When LaNi2Ge2 (lanthanum nickel germanide) (space group I4/mmm, tetragonal) (ε_[001] = -1%, uniaxial) is calculated with DFT (PBEsol), the mean atomic volume is 17 Å^3/atom.
We ran WC on CdAlInTe4 (space group I-4) (remark: doubtful: it includes the strain energy of another functional's geometry) and found that its enthalpy of formation is -0.4 eV atom⁻¹.
When Cu4CrMn3O8 (copper chromium manganese oxide) (space group R-3m, rhombohedral) is calculated with PBE+U, the mean atomic volume is 12 Å^3/atom.
When ZrSi5N8 (space group I-4, tetragonal) is calculated with DFT (PBE), the enthalpy of formation is -0.9 eV atom⁻¹.
We ran rigid-ion Morse (force field) on MgZn2O3 (magnesium zinc oxide) (space group R3, rhombohedral) (under biaxial strain of +0.8% in the (0001) plane) and found that its mean atomic volume is 12 Å^3/atom.
We ran DFT-LDA on dihafnium silicide (Hf2Si) (space group R-3m, rhombohedral) (lattice parameters set to Ti2Si values) and found that its DOS within ~0.2 eV of EF is 0.329 states/eV per atom.
We ran SevenNet-l3i5 (machine-learned potential) on Pb2Hf2N3F3 (space group Pmmm, orthorhombic) and found that its enthalpy of formation is -1.6 eV atom⁻¹.
We ran PET-OMat-S (machine-learned potential) on LiIn (space group Fd-3m) and found that its enthalpy of formation is -0.3 eV atom⁻¹.
We ran r2SCAN meta-GGA on InGaAl2S5O (space group P1, triclinic) (remark: doubtful) and found that its average electron effective mass is 0.24 m_0.
We ran r2SCAN meta-GGA on intermetallic MnPtNi (space group P3m1, trigonal) (remark: not the ground state) and found that its DOS within ~0.2 eV of EF is 0.531 states/eV per atom, its avg. Fermi velocity vF is 5.447 10⁵ m/s, its spin polarization P close to the Fermi level is -36.32 % and its largest local magnetic moment (spin contribution) is 3.791 Bohr magnetons.
Experiment gives unstrained ZrS2 (P-3m1) an electronic permittivity of 9.23 (in the basal plane, infrared reflectivity). When ZrS2 (space group P-3m1) (-0.5% biaxial strain in the (0001) plane) is calculated with PBE+D3(BJ), the minimum optical phonon frequency ω_min at the Γ point (imaginary modes negative) is 157.6 cm-1 and the average ε∞ is 10.32.
We ran r2SCAN+rVV10 on PtSnMoS6 (space group P3m1) and found that its calculated electronic band gap is 0.0 eV.